Hf5CoZn4 intermetallic (P4/mmm) by PBEsol -> incompressibility 136 GPa
LaAuGa2Al4 (P4/mmm) by HSEsol -> incompressibility 94 GPa
LaNi2GeN (Cmcm) by PET-OMat-S (machine-learned potential) -> incompressibility 140 GPa
SnGe3Si9C (Cm) by PBEsol -> incompressibility 87 GPa
Fr4CuBr3 (francium copper bromide) (Cmmm) by PET-MAD-S 1.6 (machine-learned potential) -> incompressibility 11 GPa
Cd2Si2P3As (C2) by HSE06 -> incompressibility 80 GPa
Ba2Pt6AlP (barium platinum aluminum phosphide) (R-3m) by MACE-MPA-0 (machine-learned potential) -> incompressibility 102 GPa
Nb5MoN6 (niobium molybdenum nitride) (P-31m) by PBEsol -> incompressibility 339 GPa
MgHgZn6SeSTe6 (Cm) by SevenNet-l3i5 (machine-learned potential) -> incompressibility 45 GPa
Y2Pt2Pd4B (yttrium platinum palladium boride) (I4/mmm) by MACE-MPA-0 (machine-learned potential) (remark: doubtful: the cell is unstable against strain in DFT) -> incompressibility 161 GPa
Rh3Cu3S8 (rhodium copper sulfide) (R-3m) by PET-MAD-S 1.6 (machine-learned potential) -> incompressibility 105 GPa
Ag3InAl2Se6 (silver indium aluminum selenide) (I-4) by PET-MAD-S 1.6+D3(BJ) (machine-learned potential) -> incompressibility 55 GPa
CaPdMnGe2 (calcium palladium manganese germanide) (I-4m2) by SevenNet-0 (machine-learned potential) -> incompressibility 68 GPa
TaTi2WMo2 (P4/mmm) by EAM (force field) -> incompressibility 217 GPa
Ni3Cu2Al (P-3m1) by EAM (force field) -> incompressibility 99 GPa
Cd4SnGe3As8 (C2) by PET-MAD-S 1.6 (machine-learned potential) -> incompressibility 59 GPa
KIrS2 (potassium iridium sulfide) (R-3m) by MACE-MPA-0 (machine-learned potential) -> incompressibility 66 GPa
Ti4TaRu3Al2 (P4mm) by PET-MAD-S 1.6 (machine-learned potential) (remark: doubtful: it relaxed to a cell whose proportions differ from the given one's by over 8%) -> incompressibility 156 GPa
Ba3MgAg2 intermetallic (P4/mmm) by PBEsol -> incompressibility 23 GPa
Ti5Co7 (P-3m1) by MACE-MPA-0 (machine-learned potential) -> incompressibility 170 GPa
Co3Ga4 intermetallic (R-3m) by PET-OMat-S (machine-learned potential) -> incompressibility 141 GPa
Sr2YScAg2S2Se4 (C2/m) by r2SCAN -> incompressibility 55 GPa
ZnCu2Ag12 (Immm) by MACE-MPA-0 (machine-learned potential) -> incompressibility 85 GPa
Y4ScAlO9 (yttrium scandium aluminum oxide) (P21/c) by PBEsol -> incompressibility 124 GPa